First-principles data

At the DFT-r2SCAN level, the Sn3AsTe2(110) surface (space group #139) (12.1 Å thick) (remark: doubtful) shows a near-Fermi-level density of states (DOS, window half-width ≈ 0.2 eV) of 0.414 states/eV per atom.
According to PBEsol+SOC, a (0001)-oriented film of Au3Sb2 (~8 Å thick, outermost Au replaced by Cu) (remark: doubtful) has a near-Fermi-level density of states (DOS, window half-width ≈ 0.2 eV) of 0.462 states/eV per atom.
According to r2SCAN+rVV10, the La3NiSi3(010) surface (space group #44) (6.5 Å thick) has a near-Fermi-level density of states (DOS, window half-width ≈ 0.2 eV) of 1.156 states/eV per atom.
At the DFT-PBEsol level, a (11-20)-oriented film of SrNiSi2 (around 10 Å in thickness, indices relative to the ordered structure's axes, outermost Ni exchanged for Ir) shows a near-Fermi-level density of states (DOS, window half-width ≈ 0.2 eV) of 0.453 states/eV per atom.
At the DFT-PBEsol level, the BaNi2Ga2(100) surface (space group #139) (4.2 Å thick) (remark: doubtful) shows a near-Fermi-level density of states (DOS, window half-width ≈ 0.2 eV) of 0.726 states/eV per atom.
At the r2SCAN+SOC level, the ScPtPdIn(110) surface (space group #216) (4.6 Å thick) (remark: doubtful) shows a near-Fermi-level density of states (DOS, window half-width ≈ 0.2 eV) of 0.523 states/eV per atom.
According to DFT-HSE06, the ZnAl3(110) surface (space group #123) (6.0 Å thick) has a near-Fermi-level density of states (DOS, window half-width ≈ 0.2 eV) of 0.431 states/eV per atom.
At the DFT-PBEsol level, the Zr3ZnN(110) surface (space group #63) (12.7 Å thick) shows a near-Fermi-level density of states (DOS, window half-width ≈ 0.2 eV) of 0.906 states/eV per atom.
According to DFT-r2SCAN, PtAu3 (space group #187) has a near-Fermi-level density of states (DOS, window half-width ≈ 0.2 eV) of 0.352 states/eV per atom and a mean Fermi velocity ⟨vF⟩ of 9.804 10⁵ m/s.
At the r2SCAN+rVV10 level, the (10-10) surface of RuIr (space group P-3m1) (4.7 Å film) shows a near-Fermi-level density of states (DOS, window half-width ≈ 0.2 eV) of 1.020 states/eV per atom.
According to DFT-HSE06, the Hf2Zr2CN(100) surface (space group #65) (7.5 Å thick) has a near-Fermi-level density of states (DOS, window half-width ≈ 0.2 eV) of 0.572 states/eV per atom.
At the DFT-HSE06 level, the Ni3Sn2(10-11) surface (space group #166) (8.8 Å thick) shows a near-Fermi-level density of states (DOS, window half-width ≈ 0.2 eV) of 0.449 states/eV per atom.
According to DFT-HSE06, the RuRhCoAl3(11-20) surface (space group #156) (6.2 Å thick) has a near-Fermi-level density of states (DOS, window half-width ≈ 0.2 eV) of 0.374 states/eV per atom.
According to vdW-DF3-opt1, the MoNi2(001) surface (space group #139) (5.4 Å thick) has a near-Fermi-level density of states (DOS, window half-width ≈ 0.2 eV) of 0.999 states/eV per atom.
At the DFT-r2SCAN level, the B19′ NiTi(100) surface (11.3 Å thick) shows a near-Fermi-level density of states (DOS, window half-width ≈ 0.2 eV) of 0.723 states/eV per atom.
According to HISS, the Pt4AgCu5(101) surface (space group #123) (5.4 Å thick) has a near-Fermi-level density of states (DOS, window half-width ≈ 0.2 eV) of 0.382 states/eV per atom.
According to DFT-PBEsol, the CoAgCu2(11-20) surface (space group #160) (5.2 Å thick) has a near-Fermi-level density of states (DOS, window half-width ≈ 0.2 eV) of 0.754 states/eV per atom, a degree of spin polarisation around EF of -47.54 % and a highest spin magnetic moment among all atomic sites of 1.849 Bohr magnetons.
At the DFT-PBEsol level, the V2W(10-10) surface (space group #164) (14.7 Å thick) shows a near-Fermi-level density of states (DOS, window half-width ≈ 0.2 eV) of 1.281 states/eV per atom.
According to DFT (LDA), a (0001)-oriented film of Ca2Mg4Zn (around 15 Å in thickness, indices relative to the ordered structure's axes, outermost Mg exchanged for Li) has a near-Fermi-level density of states (DOS, window half-width ≈ 0.2 eV) of 0.640 states/eV per atom.
According to DFT-r2SCAN, Mn2Co4Ga2C (space group #139) (remark: doubtful: it relaxed to a cell whose proportions differ from the given one's by over 8%) has a near-Fermi-level density of states (DOS, window half-width ≈ 0.2 eV) of 0.210 states/eV per atom, a degree of spin polarisation around EF of 75.69 %, an arithmetic mean of the Voigt and Reuss shear moduli of 97.19 GPa, a Young's modulus E in the Hill approximation of 250.7 GPa, an elastic constant C11 of 295.2 GPa and an elastic constant C12 of 148.1 GPa.
At the DFT-r2SCAN level, Mg3ZnAl (space group #12) shows a near-Fermi-level density of states (DOS, window half-width ≈ 0.2 eV) of 0.300 states/eV per atom.
At the HISS level, HfVGa (space group P4/nmm) shows a near-Fermi-level density of states (DOS, window half-width ≈ 0.2 eV) of 0.562 states/eV per atom.
At the r2SCAN+rVV10 level, FeZn2 (space group #63) shows a near-Fermi-level density of states (DOS, window half-width ≈ 0.2 eV) of 0.314 states/eV per atom, a degree of spin polarisation around EF of -13.83 % and a highest spin magnetic moment among all atomic sites of 2.740 Bohr magnetons.
According to r2SCAN+SOC, the TaAlB(001) surface (space group #63) (6.2 Å thick) has a near-Fermi-level density of states (DOS, window half-width ≈ 0.2 eV) of 0.366 states/eV per atom.